First-principles data

1. MnLi2SiSe4 (I-42m), +1.5% biaxial strain in the (001) plane: HSE06 largest atomic spin magnetic moment 4.522 Bohr magnetons, energy relative to the unstrained structure 2.022 meV atom⁻¹, avg. in-plane stress (+ = tension) 0.915 GPa
2. ZrMnCu2S4 (Fmm2): PBEsol+SOC largest atomic spin magnetic moment 3.958 Bohr magnetons, maximum absolute site-resolved orbital moment m_orb 0.004 Bohr magnetons
3. 1T-NiLi2O2, spins parallel: HSE06 largest atomic spin magnetic moment 1.682 Bohr magnetons
4. C10H24N2NiO6 (C2), at 4 GPa: HISS largest atomic spin magnetic moment 1.754 Bohr magnetons
5. CrGa2TeO8 (Cmmm), -1.2% biaxial strain in the (001) plane: HSE06 largest atomic spin magnetic moment 2.111 Bohr magnetons
6. AlRuIn2O6 (R-3), on the lattice of Bi2RuAlO6: HSE06 largest atomic spin magnetic moment 0.895 Bohr magnetons
7. FeCuLuBaO5 (P4mm): sX-LDA (remark: not the ground state) largest atomic spin magnetic moment 4.445 Bohr magnetons
8. H8Co3P2O12 (P2_1/c): r2SCAN largest atomic spin magnetic moment 2.656 Bohr magnetons
9. CoCaS2O8 (C2/m): BEEF-vdW largest atomic spin magnetic moment 2.665 Bohr magnetons
10. MoNiF6 (R-3), +2.4% uniaxial strain along [0001]: PBEsol+SOC largest atomic spin magnetic moment 1.517 Bohr magnetons, maximum absolute site-resolved orbital moment m_orb 0.147 Bohr magnetons
11. neptunium tribromide (P6_3/m), +2.4% biaxial strain in the (0001) plane, other dimensions held: PBEsol+U+SOC largest atomic spin magnetic moment 3.690 Bohr magnetons, maximum absolute site-resolved orbital moment m_orb 2.717 Bohr magnetons
12. VNbSe4 (Pm), on the lattice of NbMoSe4: HSE06+D3(BJ) largest atomic spin magnetic moment 1.507 Bohr magnetons